Simulation summary

monoclinic ZrO2 (P21/c), Se on O's site, charge +2, on the O site with 3 Zr at 2.05 to 2.16 Å, atom: Zr with 6 O at 2.02 to 2.18 Å and 1 Se at 2.96 Å, 2.3 Å from the defect; HSE06 ΔSCF on r2SCAN geometries (remark: such values missed their lab check, which had only other elements); core-level Zr 3d binding-energy shift (relative to the perfect crystal): 0.55 eV
a-ZrO2-coated a-SiO2, Zr atom (bonded to 6 O at 1.94 to 2.55 Å; 2.8 Å from the defect's centre; 1.8 Å into the amorphous ZrO2 from the interface) at interstitial H (charge +1; 0.9 Å into the amorphous ZrO2 from the interface) in a stack; r2SCAN ΔSCF on HSE06 geometries (remark: atoms' shifts narrowly missed their lab check; one small model of the interface; includes a wider rearrangement of the stack); core-level Zr 3d binding-energy shift (relative to the same atom without the defect): 0.13 eV
TiN(001)/a-ZrO2/TiN(001) stack with 5.2 extra O atoms per nm², Zr atom (bonded to 6 O at 2.08 to 2.25 Å and 1 N at 2.72 Å; 1.9 Å from the defect's centre; 2.7 Å into the amorphous ZrO2 from the electrode's outer plane) at an O vacancy (2.0 Å into the amorphous ZrO2 from the electrode's outer plane) in a stack; PBEsol ΔSCF on r2SCAN geometries (remark: atoms' shifts narrowly missed their lab check; one small model of the interface; includes a wider rearrangement of the stack; atoms move off their sites; the defect has rebonded away from its first site; a final state screened by an electron from the metal, up to 1 eV under the poorly screened one; the shift's zero is unsure by a few tenths of an eV); core-level Zr 3d binding-energy shift (relative to the mean line 3 to 5.5 Å from the metal in the amorphous ZrO2 without the defect): 0.17 eV; initial-state part of the Zr 3d shift (relative to the mean line 3 to 5.5 Å from the metal in the amorphous ZrO2 without the defect): 0.43 eV; final-state (screening) part of the Zr 3d shift (relative to the mean line 3 to 5.5 Å from the metal in the amorphous ZrO2 without the defect): -0.26 eV
cubic Y2O3, O vacancy paired with a Zr-on-Y substitution, charge +1, on the Y site with 6 O at 2.25 to 2.33 Å, atom: Zr with 5 O at 2.08 to 2.22 Å, part of the defect; PBEsol ΔSCF on r2SCAN geometries (remark: such values missed their lab check, which had only other elements); core-level Zr 3d binding-energy shift (relative to Zr on Y's site at charge +1): -0.89 eV
a-Hf0.5Zr0.5O2-coated a-SiO2, Zr atom (bonded to 1 H at 1.94 Å and 6 O at 2.13 to 2.67 Å; bonded to the added H; 5.5 Å into the amorphous Hf0.5Zr0.5O2 from the interface) at interstitial H (charge -2; spin moment 1 μB; 4.5 Å into the amorphous Hf0.5Zr0.5O2 from the interface) in a stack; PBEsol ΔSCF on HSE06 geometries (remark: atoms' shifts narrowly missed their lab check; one small model of the interface; the mean of any spin-split line; includes a wider rearrangement of the stack); core-level Zr 3d binding-energy shift (relative to the mean line inside the amorphous Hf0.5Zr0.5O2 without the defect): -1.10 eV
ordered Hf0.5Zr0.5O2 (Pc), H at an interstitial site paired with a Ta-on-Hf substitution, polar orthorhombic phase, Hf and Zr in alternate (001) planes, charge 0, atom: Zr with 7 O at 2.05 to 2.36 Å and 1 H at 2.15 Å, 2.2 Å from the defect; r2SCAN ΔSCF (remark: such values missed their lab check, which had only other elements); core-level Zr 3d binding-energy shift (relative to the perfect crystal): 0.01 eV; initial-state part of the Zr 3d shift (relative to the perfect crystal): 0.17 eV; final-state (screening) part of the Zr 3d shift (relative to the perfect crystal): -0.16 eV
a-ZrO2-coated a-Al2O3, Zr atom (bonded to 5 O at 2.00 to 2.13 Å; 2.4 Å from the defect's centre; 0.4 Å into the amorphous ZrO2 from the interface) at an O vacancy (charge 0; 2.0 Å into the amorphous Al2O3 from the interface) in a stack; HSE06 ΔSCF (remark: atoms' shifts narrowly missed their lab check; one small model of the interface); core-level Zr 3d binding-energy shift (relative to the mean line inside the amorphous ZrO2 without the defect): -0.45 eV
ZrO2/SiO2 on Si(001), Zr atom (bonded to 6 O at 2.01 to 2.15 Å; bonded to the added O; 3.7 Å into the amorphous ZrO2 from the SiO2/ZrO2 interface nearest the channel's lower face) at interstitial O (charge -2; 3.2 Å into the amorphous ZrO2 from the SiO2/ZrO2 interface nearest the channel's lower face) in a stack; r2SCAN ΔSCF on HSE06 geometries (remark: atoms' shifts narrowly missed their lab check; one small model of the interface; includes a wider rearrangement of the stack; without the defect, a final state kept from drawing electrons into an empty level; a final state kept from drawing electrons into an empty level); core-level Zr 3d binding-energy shift (relative to the same atom without the defect): -0.15 eV